crystal & space group & system & theory & remark & result \\
\hline
cubic HfN & Fm-3m & free-standing 1.17 nm thick (111) film, atomic layers: 9, termination: Hf on both faces & DFT-r2SCAN & this method missed its lab check on elements' work functions; magnetic here, unlike the bulk, perhaps spuriously & work function 4.47 eV \\
tetragonal Ru2Al3 & I4/mmm & free-standing 1.26 nm thick (101) film, 21 atomic planes thick, aluminum outermost on each side, initially 0.58 Å from the aluminum plane beneath & RPBE on rescaled r2SCAN geometries & this method missed its lab check on elements' work functions & work function 3.90 eV \\
cubic TaN(100), initially unterminated, after 7.8 N/nm² were exchanged for 2 O each & - & 0.77 nm² slab cell & r2SCAN+rVV10 & a rebuilt layer, which a real surface needn't reach; r2SCAN+rVV10's magnetism here may be an artefact; the slab may be too thin; the starting surface has a lower form & work function 4.86 eV; change in work function from the unmodified surface 1.74 eV \\
Br/D0_23-ZrAl3(110) (Al-terminated), with Br as atoms & - & slab cell with a surface area of 1.47 nm² & rev-vdW-DF2 & - & work function (9.5 per nm²) 4.92 eV; mean Bader charge per adsorbate (9.5 per nm²) -0.74 e; work function (10.2 per nm²) 4.77 eV; mean Bader charge per adsorbate (10.2 per nm²) -0.75 e \\
H-covered NbN(100) at a coverage of 20.6 H atoms/nm², starting from the clean surface & - & 0.78 nm² slab cell & RPBE//r2SCAN+rVV10 & a rebuilt layer, which a real surface needn't reach & work function 2.26 eV; change in work function from the unmodified surface -0.74 eV \\
Cl-covered RuAl(110) at a coverage of 12.0 Cl atoms/nm², starting from the clean surface & - & 1.00 nm² slab cell & r2SCAN+rVV10 & a rebuilt layer, which a real surface needn't reach; r2SCAN+rVV10's magnetism here may be an artefact; this method missed its lab check on level shifts & work function 5.41 eV; change in work function from the unmodified surface 0.58 eV \\
H-covered Rh(100) at a coverage of 7.0 H atoms/nm², starting from the clean surface & - & 1.15 nm² slab cell & RPBE//r2SCAN+rVV10 & r2SCAN+rVV10 missed its lab check on level shifts & work function 5.21 eV; change in work function from the unmodified surface 0.29 eV \\
tetragonal Al3Hf & I4/mmm & free-standing 0.62 nm diameter [100] nanowire, Al3Ti-type (D022), 7 atoms per axial period, composition Al5Hf2 & DFT-r2SCAN & this method missed its lab check on elements' work functions; magnetic here, unlike the bulk, perhaps spuriously & work function 3.67 eV \\
tetragonal Al3Ti & I4/mmm & free-standing 1.13 nm thick (101) film, D0_22, 13-layer slab, both surfaces Al-terminated, cleavage plane 0.87 Å above the next Al plane & PBEsol on rescaled r2SCAN geometries & this method missed its lab check on elements' work functions & work function 4.06 eV \\
orthorhombic Ru2Si & Pnma & free-standing 0.93 nm diameter [010] nanowire, Ru14Si7 per period, 21 atoms in total & PBEsol on rescaled r2SCAN geometries & this method missed its lab check on elements' work functions & work function 4.55 eV \\
tetragonal MoSi2 & I4/mmm & free-standing 2 nm diameter [110] nanowire, Mo36Si70 per period, 106 atoms in total & DFT-r2SCAN & this method missed its lab check on elements' work functions; magnetic here, unlike the bulk, perhaps spuriously & work function 4.36 eV \\
Nb & Im-3m & free-standing 1.54 nm diameter [110] nanowire, 48 atoms per repeat & DFT-r2SCAN & this method missed its lab check on elements' work functions; magnetic here, unlike the bulk, perhaps spuriously & work function 3.78 eV \\
CH3CH(CH2)CH3/NiAl(100) adlayer system with Al termination & - & slab cell with a surface area of 1.0 nm² & rev-vdW-DF2 & a forced packing, past saturation & work function (6.0 per nm²) 3.65 eV; mean Bader charge per adsorbate (6.0 per nm²) -0.74 e; work function (7.0 per nm²) 3.58 eV; mean Bader charge per adsorbate (7.0 per nm²) -0.74 e; work function (8.0 per nm²) 3.68 eV; mean Bader charge per adsorbate (8.0 per nm²) -0.73 e \\
restructured C54 TiSi2(001) with 15.3 Br nm⁻² adsorbed on the initially bare surface & - & 1.57 nm² slab cell & RPBE//r2SCAN+rVV10 & a lower structure may exist; a rebuilt layer, which a real surface needn't reach; r2SCAN+rVV10's magnetism here may be an artefact & work function 4.58 eV; change in work function from the unmodified surface 0.28 eV \\
orthorhombic NiSi & Pnma & free-standing 0.67 nm thick (010) film, 4 atomic layers thick, top surface covered by an ordered chlorine overlayer at 3.5 atoms nm⁻² & RPBE on rescaled r2SCAN geometries & this method missed its lab check on elements' work functions & work function (mean of the top and bottom faces) 4.86 eV \\
AlCl-covered Al/Cu-terminated θ-CuAl2(101) surface & - & slab cell with a surface area of 1.41 nm² & rev-vdW-DF2 & - & work function (0.7 per nm²) 5.00 eV; mean Bader charge per adsorbate (0.7 per nm²) 0.19 e; work function (4.3 per nm²) 5.45 eV; mean Bader charge per adsorbate (4.3 per nm²) 0.19 e; work function (5.7 per nm²) 5.50 eV; mean Bader charge per adsorbate (5.7 per nm²) 0.22 e \\